Simulation summary

crystal  symmetry  system  method  remark  result
Mn3Co3S8  R-3m  +2.4% equibiaxial strain in (0001)  BLYP  -  mean density of states in a window of roughly ±0.4 eV centred on E_F 0.608 states/eV per atom; spin polarisation near the Fermi level 20.70 %; largest local magnetic moment (spin contribution) 2.933 Bohr magnetons
Na6Cr6NiO14  R-3  -  PBE+U  -  unit-cell edge length a 7.976 Å; unit-cell edge length c 16.18 Å
RuCoNiSi6  Imm2  -  LDA  -  unit-cell edge length a 3.772 Å; length of lattice vector b 5.501 Å; unit-cell edge length c 11.44 Å; calculated density 5.419 g/cc; ⟨d_NN⟩ 2.308 Å; shortest center-to-vertex distance in the Ni coordination polyhedron 2.315 Å
InGaN2  P3m1  -1.5% uniaxial strain along [1-100]  MACE-MPA-0 (machine-learned potential)  -  strain energy 1.539 meV per atom; uniaxial tensile stress (negative in compression) -2.364 GPa
CdZnSSe  P3m1  -  r²SCAN  doubtful: it includes the strain energy of another functional's geometry  enthalpy of formation -0.83 eV atom⁻¹
PbSnCl4  -  isolated sheet  PBE  -  mean 2D Young's modulus 16.19 N/m
Ga3AlAs4  P3m1  +1.5% equibiaxial strain in (0001)  PBEsol  -  average in-plane normal stress (+ tensile, − compressive) 2.324 GPa
Pb2F2ClBr  P4mm  +1.5% [100] uniaxial strain  PET-MAD-S 1.6 (machine-learned potential)  -  strain energy 0.813 meV per atom; uniaxial tensile stress (negative in compression) 0.781 GPa
Pt4S3Se5  P3m1  -1.2% biaxial strain in the (0001) plane  rev-vdW-DF2  -  mean density of states in a window of roughly ±0.4 eV centred on E_F 0.235 states/eV per atom; strain energy 2.868 meV per atom; average in-plane normal stress (+ tensile, − compressive) -2.001 GPa
MgHg2ZnSe4  C2  -  PBEsol  -  calculated density 6.321 g/cc; ⟨d_NN⟩ 2.549 Å; unit-cell edge length a 8.377 Å; length of lattice vector b 24.13 Å; unit-cell edge length c 5.914 Å; conventional unit-cell parameter β 134.8 deg
InTe  P63/mmc  -  PBE+D3(BJ)  -  lowest optical-branch frequency at the BZ center (negative for an imaginary mode) 17.11 cm⁻¹
KBaZrNbO6  F-43m  +1.6% (001) biaxial strain, out-of-plane dimension fixed  PBEsol  -  strain energy 8.646 meV per atom; average in-plane normal stress (+ tensile, − compressive) 6.366 GPa
WMoO6  Pmma  Pmma-ordered, unlike-pair fraction 33%  PET-OMat-S (machine-learned potential)  -  volume 14.4 Å³/atom
SnSi2Ge3  Cm  Cm ordering  PET-OMat-S (machine-learned potential)  -  K_0 60 GPa
TlGaPAs  R3m  -  PBEsol  -  enthalpy of formation -0.05 eV atom⁻¹
ZrNbTi2Si4  Pmm2  -  BLYP  -  mean density of states in a window of roughly ±0.2 eV centred on E_F 0.591 states/eV per atom